r2SCAN run on cubic BeRh₂O₄ (beryllium rhodium oxide) (Fd-3m), (111) facet finished: work function = 4.65 eV
r2SCAN run on tetragonal Li₂CrThN₄ (lithium chromium thorium nitride) (I-42m), no spin finished: volume = 11.3 Å³/atom